First-principles data

- intermetallic Sr3MgIn2, (110) slab, about 9 Å thick, with Al for the outermost In: PBEsol average distance from each atom to its closest neighbor 3.369 Å, geometric thickness (center to center of the outermost atoms) 5.866 Å, minimum distance d_min from a substitution site to any atom in the rest of the slab 3.213 Å
- gallium aluminum phosphide GaAl2P3 [Cmc21, no. 36], (110)-oriented surface, 7.6 Å film: SCAN electron affinity 3.8 eV
- Co2Ni3Si10 [I4/mmm]: LDA (remark: doubtful: it includes the strain energy of another functional's geometry) ΔEf -0.6 eV/atom
- HfTe3 [P-1]: HSE12s calculated E_gap 0.0 eV
- Ge2ZnO2BrCl [P-1, no. 2]: r2SCAN+rVV10 V/N 18 Å³/atom
- Hf3TiNbN5 [R3m], neutral Hf vacancy (site 1 of 3), 40-atom cell, from the pure elements: PBEsol (remark: doubtful) formation energy 2.5 eV
- (10-10)-oriented intermetallic HgBi2 surface [P-3m1, no. 164], 3.9 Å film: PBEsol (remark: doubtful) vacuum work function 3.9 eV
- Rb2Na2ThO4 [C2/m], Pb substituting for Na, 1 in 6: r²SCAN largest single-site spin moment (m_max) 0.026 μB
- NbMo11Al4 [I-42m], neutral Nb-on-Mo antisite (site 1 of 3), 32-atom cell: PBEsol density of electronic states g(E) within roughly 0.4 eV on either side of the Fermi level 0.412 states/eV per atom
- Sc4HfN4 [I4/m]: OFR2 density of electronic states g(E) within roughly 0.4 eV on either side of the Fermi level 0.328 states/eV per atom
- (11-20)-oriented intermetallic LaNiCu2 surface [R3m, no. 160], 8.2 Å film: r2SCAN+rVV10 density of electronic states g(E) within roughly 0.2 eV on either side of the Fermi level 0.615 states/eV per atom
- intermetallic Co5NiCu10 [Amm2, no. 38]: PBEsol V/N 11 Å³/atom